Simulation summary

4H-SiC (P63mc), defect pair of Si-site Mg and Si-site Sc (MgSi–ScSi), 4H polytype, charge -1, spin 1, on the hexagonal site of Si and the quasi-cubic site of Si, about C1 symmetry, nucleus: Si with 4 C at 1.81 to 1.89 Å, 1.81 Å from the atom with the most spin by HSE06 (remark: the ground state is unsure; the isotropic part lacks core polarization) → principal ²⁹Si hyperfine value (smallest in size) 13.3 MHz, principal ²⁹Si hyperfine value (middle in size) 13.7 MHz, principal ²⁹Si hyperfine value (largest in size) 14.3 MHz